## MgZn5O6 (P31m)
hybrid DFT (HSE06) results
magnetic moment: 0.00 μB per atom

## NiSbAsO6 (P312)
hybrid DFT (HSE06) results
magnetic moment: 0.00 μB per atom

## K4MgSi2Se2 (P-42m, tetragonal)
r²SCAN+rVV10 results
magnetic moment: 0.00 μB per atom

## Co9Ga8Sb2 (P-1, triclinic)
DFT (r2SCAN) results
magnetic moment: 0.31 μB per atom

## TaVO3 (R3c)
DFT (r2SCAN) results
magnetic moment: 0.40 μB per atom

## TaFeGe (Pnma, orthorhombic)
DFT (r2SCAN) results
magnetic moment: 0.00 μB per atom

## Ba3Ni2PtO9 (Pnma, orthorhombic)
r²SCAN+U results
magnetic moment: 0.00 μB per atom

## SrRuH8 (I-4m2)
DFT (r2SCAN) results
magnetic moment: 0.00 μB per atom

## Hf3InB5 (P-6m2)
DFT (PBEsol) results
magnetic moment: 0.00 μB per atom

## Mg2Zn3As2Te2 (P-42_1m, tetragonal)
r²SCAN+rVV10 results
magnetic moment: 0.00 μB per atom

## Nb3O7 (P2_1/m, monoclinic)
r²SCAN+rVV10 results
magnetic moment: 0.00 μB per atom

## TiNb2Co2NiSi3 (Pnma, orthorhombic)
DFT (r2SCAN) results
magnetic moment: 0.00 μB per atom

## ordered inverse spinel Mg2MnO4
r²SCANh results
remark: the magnetic order is undecided
magnetic moment: 0.00 μB per atom

## NaHg2InS4 (I-42m)
r²SCAN+rVV10 results
magnetic moment: 0.00 μB per atom

## AmTe (Fm-3m, cubic)
DFT (r2SCAN) results
magnetic moment: 3.50 μB per atom

## Ca12Si3O16(OH)4 (P-4)
DFT (PBEsol) results
magnetic moment: 0.00 μB per atom

## Hf5TaC6 (C2/m)
DFT (r2SCAN) results
magnetic moment: 0.00 μB per atom

## SrPtZn (P6_3/mmc, hexagonal)
DFT (r2SCAN) results
magnetic moment: 0.00 μB per atom

## YPtAs (P6_3/mmc, hexagonal)
DFT (r2SCAN) results
magnetic moment: 0.00 μB per atom

## Dy2NCl3 (Pbcn, orthorhombic)
r²SCAN+rVV10 results
remark: 4f moments left out
magnetic moment: 0.00 μB per atom

## Fe2O3 (Pbca, orthorhombic)
r²SCAN+U results
magnetic moment: 0.00 μB per atom
expt.: Fe2O3 (γ): saturation moment per atom 0.48 μB (0 K)

## Al6CrV4SiO24 (P1)
DFT (r2SCAN) results
magnetic moment: 0.00 μB per atom

## Sr3V2O8 (R-3c, rhombohedral)
DFT (r2SCAN) results
magnetic moment: 0.00 μB per atom

## InTi3N2 (P6_3/mmc, hexagonal)
DFT (r2SCAN) results
magnetic moment: 0.00 μB per atom